Computed values

When Rh diffusion via vacancies in cubic HfC (Fm-3m, No. 225) (substitutional on the Hf site, paired with V_Hf) is calculated with RPBE on r2SCAN geometries (remark: not checked against measurements; a lower path may be missing; activation energies built on it missed their lab check), the activation energy for migration in three dimensions is 4.47 eV and the energy of the highest solute–vacancy exchange transition state above the lowest-energy solute–vacancy pair is 3.23 eV.
We ran DFT-r2SCAN on a Zn atom (bonded to 4 O and 1 H; to 4 O without the defect; 1.97 Å from the defect) at interstitial H (charge -1; as H on metal; nearest metals Zn at 1.6 Å, Zn at 1.7 Å, Zn at 2.0 Å, Zn at 2.7 Å and Zn at 3.4 Å) in amorphous Ga-Zn mixed oxide with a molar Ga-to-Zn ratio of 1:2 (remark: such values missed their lab check; a learned potential made the glass; usually not the lowest form at this charge) and found that its electric quadrupole interaction constant C_Q(⁶⁷Zn) is 19.5 MHz and its asymmetry parameter η of the electric field gradient tensor is 0.67.
When one H2O molecule in GeO2 with an amorphous structure (most stable site in a single supercell, center 2.4 Å from the nearest unperturbed host atom, shortest guest–host distance d(H–O) = 1.77 Å) is calculated with rev-vdW-DF2 on r2SCAN+rVV10 geometries (remark: not checked against measurements; a learned potential made the glass), the incorporation energy relative to the isolated gas species (negative if bound) is -0.81 eV.
We ran LAK on r2SCAN geometries on an O atom (bonded to 3 Ga; 3.37 Å from the defect) at an O vacancy (charge +2; the missing O was bonded to 1 In and 2 Ga; nearest metals In at 2.4 Å, Ga at 2.9 Å, In at 3.3 Å, Ga at 3.4 Å and Ga at 3.5 Å) in amorphous In-Ga oxide (In:Ga = 1:1) (remark: such values missed their lab check; a learned potential made the glass; includes a lasting rearrangement of the glass) and found that its ¹⁷O quadrupolar coupling constant C_Q is 4.83 MHz.
When an F atom (in C2F3; bonded to C; F-C 1.31 Å) of reacted hexafluorobutadiene (split into C2F3 (on N and Si), C2F2 (on N and Si) and F (on Si)) on adsorbate-free β-Si3N4(0001) (surface coverage 0.67 nm⁻²) is calculated with PBEsol ΔSCF on r2SCAN+rVV10 geometries (remark: not checked against measurements; the surface is metastable, as it has a lower form; other products may be lower; less sure, as electrons probably drifted into a level that the hole pulls down), the F 1s CLS relative to the F atom bonded to C in gas-phase C4F6, d(F–C) 1.35 Å is -0.13 eV.
We ran r2SCAN+rVV10 on a top Ga atom (originally bonded to 3 O) carrying 3 Cl and 2 NMe3 (the surface has 3 H on its O atoms) on clean (010) facet of β-Ga2O3 (lateral cell area of 1.37 nm²) (remark: a state may be metastable; the surface is metastable, as it has a lower form) and found that its atomic charge of Ga from Bader analysis is 1.75 e, its combined Bader charge of the ligands is -1.58 e, its outward displacement of the Ga atom is 2.67 Å, its shortest bond length between the Ga atom and the surface is 1.92 Å and its number of bonds anchoring the gallium atom to the surface that remain is 1.
When Br on Te's site in zinc-blende CdTe (F-43m) is calculated with DD-RSH-CAM, the nearest-neighbor Br-Cd distance (charge state +1) is 2.90 Å and the off-center displacement of Br (charge state +1) is 0.02 Å.
We ran DFT-HSE06 on interstitial K in GaAlSb2 (P-4m2) (an ordered alloy) (remark: a lower state may be missing; this method missed its lab check) and found that its highest stable charge state is 1 e and its lowest stable charge state q is 0.00 e.
We ran r2SCAN with a full core hole on the O atom (of those within 4 Å) whose 1s level changes most at an O vacancy (charge +2) in amorphous 1:1:2 indium-gallium-zinc oxide (remark: such values missed their lab check; a learned potential made the glass; some sites aren't minima in HSE06; most sites include a lasting rearrangement of the glass) and found that its O K-edge onset (σ = 0.25 Mb, 1 eV broadening, calibrated to expt. ZnO peak, avg. of 35 sites) is 531.82 eV, its O K-edge XANES onset energy (minimum across 35 sites, 0.25 Mb cross-section criterion, 1 eV broadening, energy scale aligned with the measured ZnO peak) is 530.62 eV, its O K-edge XANES onset energy (maximum across 35 sites, 0.25 Mb cross-section criterion, 1 eV broadening, energy scale aligned with the measured ZnO peak) is 532.76 eV, its standard deviation (1σ) of the O K-edge absorption onset over 35 sites is 0.53 eV, its mean O K-edge onset energy of the 3 sites coordinated by 1 Ga and 2 Zn (at a cross section of 0.25 Mb, 1 eV broadening, aligned to the experimental ZnO peak) is 531.77 eV and its mean O K-edge onset energy of the 5 sites coordinated by 1 Ga and 3 Zn (at a cross section of 0.25 Mb, 1 eV broadening, aligned to the experimental ZnO peak) is 532.42 eV.
When a Mn dopant on a Hf site in tetragonal HfSiO4 (I41/amd, No. 141) (charge +1, spin 2, about Cs symmetry, nucleus: Si with 4 O at 1.59 to 1.64 Å, 2.64 Å from the atom with the most spin) is calculated with r2SCAN on HSE06 geometries (remark: the ground state is unsure; the isotropic part lacks core polarization), the isotropic ²⁹Si hyperfine parameter A_iso is -3.67 MHz and the anisotropic ²⁹Si hyperfine constant b (A∥ = a + 2b) is -0.79 MHz.
When the O interstitial near the SiO2/Si(001) interface (model 2) (on the amorphous SiO2 side of interface 2 at 5.7 Å, 1 O + 1 Si neighbours in the 0 state and 2 Si in the -2 state) is calculated with DFT-HSE06 (remark: one site in one model; a metastable level; this method missed its lab check), the (0/-1) charge transition level above the Si VBM is 0.99 eV, the trap depth below the Si conduction band, 0/-1 transition is 0.14 eV, the Et − Ev (0/-1), a-SiO2 is 4.72 eV, the energy from the 0/-1 transition level up to the amorphous SiO2 CBM is 2.76 eV, the (-1/-2) charge transition level above the Si VBM is 0.39 eV and the trap depth below the Si conduction band, -1/-2 transition is 0.74 eV.
We ran ωB97M-V//r2SCAN+rVV10 on a neutral B atom on In's site in clean InP (110) facet (1.47 nm² slab cell) (remark: r2SCAN+rVV10 missed its lab check) and found that its E(top layer) − E(layer 6) is -0.47 eV, its subsurface segregation energy from layer 6 to layer 2, negative if favored is -0.32 eV, its total-energy difference E_3rd layer − E_6th layer is -0.09 eV and its segregation energy from layer 6 to layer 4, negative if favorable is -0.05 eV.
We ran r2SCAN+rVV10//rev-vdW-DF2 on the reaction AlH(Me-amd)* → AlH* + Me-amd* on Al/Cu-terminated θ-CuAl2(101) (Me-amd: N,N'-dimethylacetamidinate) (remark: the same calculation in rev-vdW-DF2 missed its lab check) and found that its activation energy from the adsorbed reactant is 0.85 eV.
We ran DFT-HSE06 on a Zr dopant on an Y site adjacent to a Ca dopant on an Y site in cubic Y2O3 (charge +1, spin 1/2, on the Y site with 6 O at a mean 2.28 Å and the Y site with 6 O at a mean 2.28 Å, about C1 symmetry, nucleus: O with 4 Y at 2.25 to 2.34 Å, 2.85 Å from the atom with the most spin) and found that its a_iso(¹⁷O) is -6.97 MHz, its anisotropic ¹⁷O hyperfine coupling constant b (A∥ = a + 2b) is -10.0 MHz, its ¹⁷O quadrupole coupling constant is 0.88 MHz, its ηQ is 0.88, its Voronoi spin population of the atom is 0.058 electrons and its PAW-sphere s spin population of the atom is 0.001 electrons.
We ran LC-ωPBE-D3(BJ)/SMD//B3LYP-D4 on the aqueous cleavage of the Si-N bond of Si(NH2)2F-NHSiH3 (a cluster model of silicon nitride) by HF2⁻ (6 further explicit waters, etchant at 1 mol/L, associative path) (remark: this method missed its lab check) and found that its ΔG(INT3, adduct) vs. separated reactants at 25 °C is -47.6 kJ/mol, its free energy of TS4 (2 hydrogen transfers) relative to the isolated reactants at 25 °C is -18.0 kJ/mol, its ΔG_IM4 relative to the sum of the isolated reactants (adduct, T = 25 °C) is -24.6 kJ/mol and its relative free energy ΔG of the Si–N bond-breaking transition state TS5 at 25 °C (separated reactants taken as zero) is 0.2 kJ/mol.
When O2(ads) → 2 O(ads) on Ru(0001) covered with 9.8 CO nm⁻² (simulation cell of 1.02 nm² in the surface plane) is calculated with optB88-vdW//rev-vdW-DF2 (remark: the same calculation in rev-vdW-DF2 missed its lab check on clean surfaces' barriers), the activation energy from the adsorbed reactant is 0.06 eV and the reverse barrier height, Eb,rev, from products at infinite separation on the surface is 3.38 eV.
When an F atom (bonded to Ir of the surface; one of 3 alike) of reacted ClF3 (split into Cl (on Ir) and 3 × F (on Ir)) on bare Ir(111) (coverage 0.98 per nm²) is calculated with r2SCAN ΔSCF on r2SCAN+rVV10 geometries (remark: not checked against measurements; other products may be lower), the ΔEB(F 1s) + Φ(adsorbate-free surface), relative to the average over 3 F bonded to Cl in gaseous ClF3 is -5.82 eV, the initial-state part of the F 1s shift (relative to F bonded to Cl in gaseous ClF3, a mean over 3 such atoms, after adding the adsorbate-free surface's work function) is -2.44 eV and the final-state (screening) part of the F 1s shift (relative to F bonded to Cl in gaseous ClF3, a mean over 3 such atoms, after adding the adsorbate-free surface's work function) is -3.38 eV.
We ran r2SCAN+rVV10 on the band of the antisymmetric Rh-O stretch of O bonded to C and three Rh (mixed with the skeletal bend at Rh bonded to O and 9 Rh; the lower in wavenumber of 2 such; one mode per cell) at the reacting site before the step OMe* + H* → MeOH (earlier: MeOH dissociates at a bond to H) on adsorbate-free Rh(111) (lateral cell size 1.0 nm²) (remark: not checked against measurements) and found that its absolute IR intensity A per cell (E-field perpendicular to the surface) is 0.0 km/mol.
When the band of the symmetric Si-O stretch of O bonded to two Si (mixed with the rock of CH3 bonded to Si; motion of the slab's own bonds; 2 modes per cell) at the reacting site after the step O-H* + O-SiMe2(NMe2)* → (O)2SiMe2* + HNMe2 (earlier: SiMe2(NMe2)2 binds at O-H and loses NMe2 as HNMe2) on a-SiO2 terminated by OH at an areal density of 4.1 nm⁻² (lateral cell size 1.5 nm²) is calculated with rev-vdW-DF2 (remark: not checked against measurements; one small patch, and a learned potential made the glass; the product may have lower forms; less sure, as it couples to atoms that were held), the absolute IR intensity A per cell (E-field perpendicular to the surface) is 8.1 km/mol.
When the gas-phase protolysis Co(tmeda)Cl2 + (CH3)3CNH2 → Co((CH3)3CNH)(tmeda)Cl + HCl (tmeda: tetramethylethylenediamine) is calculated with ωB97X-D3(BJ), the ΔS of reaction at 1 bar and 298 K is -31.3 J/(mol K) and the ΔZPVE from reactants to products is -15.2 kJ/mol.
We ran DFT-r2SCAN on Mn segregant at the N-terminated Mo(110)/WC-type TaN(0001) coincidence interface (solute coverage 1 atom per 1.05 nm², 15:14 coincidence cell, 0.4° rotation, TaN strained 1.4% and -0.7%) (remark: this method missed its lab check; an idealized interface, with no sites tried inside the TaN; the fracture surfaces are metastable) and found that its Rice-Wang ΔW_sep per solute, solute retained on the cleaved Mo surface (< 0 embrittling) is -0.65 eV and its areal change in interface separation energy caused by the solute, solute left on the Mo surface is -0.10 J m-2.
We ran collision-limit rate theory on PBE0-D3(BJ)//ωB97X-D3(BJ) on the exchange reaction TaH3(CH3O)2(g) + BH3(g) → TaH4(CH3O)(g) + BH2OCH3(g) (remark: not checked against measurements; no saddle was found, and the real rate may be far lower; the pair may be trapped as a complex) and found that its log10 rate constant (upper bound, cm3 molecule-1 s-1, 100 °C, high-P limit) is -15.5, its log10 rate constant (upper bound, cm3 molecule-1 s-1, 200 °C, high-P limit) is -13.8, its log10 rate constant (upper bound, cm3 molecule-1 s-1, 300 °C, high-P limit) is -12.8 and its log10 rate constant (upper bound, cm3 molecule-1 s-1, 400 °C, high-P limit) is -12.0.
We ran RPBE//r2SCAN+rVV10 on the removal of one surface atom as Ag(g) on F-covered Ag(100) at a coverage of 24.1 F atoms/nm², starting from the clean surface (lateral cell area of 1.33 nm²) (remark: not checked against measurements; a rebuilt layer, which a real surface needn't reach; an upper bound) and found that its removal energy at the easiest site found, with any ligands taken from the surface is 2.16 eV.
We ran optB86b-vdW on a parallel bilayer of MgCl2 on PtSe2 in AbC BcA stacking (sites lettered from the bottom, anions in capitals, strained to a common lattice) (remark: not checked against measurements) and found that its electrostatic potential offset between vacuum plateaus (top minus bottom) is 151.8 mV, its interlayer C-mode frequency (rigid-layer approximation) is 17.2 cm^-1 and its interlayer breathing frequency ωLB in the rigid-layer model is 34.8 cm^-1.